Calculations on HgGa4Sb4Te(11-20) in R3m, No. 160 (6.5 Å thick) with PBEsol yield a surface energy γ of 0.47 J m-2.

With N12, we obtain for the (101) surface of La3Cu4P4O2 in I4/mmm (3.9 Å film) (remark: doubtful: it includes the strain energy of another functional's geometry) a surface energy γ of 0.97 J m-2.

With PET-OMat-S (machine-learned potential), we obtain for the (100) surface of FeCoHfSi2 in I-4m2 (5.6 Å film) a surface energy γ of 2.50 J m-2.

Calculations on TiMo2NbC4(0 1 0) in C2/m, No. 12 (6.1 Å thick) with PET-OMAD-S (machine-learned potential) yield a surface energy γ of 2.89 J m-2.

With HSE06, we obtain for CaV2Ga4(1 0 1) in I4/mmm, No. 139 (4.0 Å thick) (remark: doubtful: it includes the strain energy of another functional's geometry) a surface energy γ of 1.40 J m-2.

Calculations on AgNiS2(11-20) in P63/mmc, No. 194 (5.0 Å thick) with MACE-MPA-0 (machine-learned potential) yield a surface energy γ of 0.42 J m-2.

With EAM (force field), we obtain for Ag4Al3(1 0 0) in Immm, No. 71 (7.6 Å thick) a surface energy γ of 1.12 J m-2.

With HSE06, we obtain for the (11-20) surface of LaYCu2O4 in P-3m1 (9.2 Å film) a surface energy γ of 0.80 J m-2.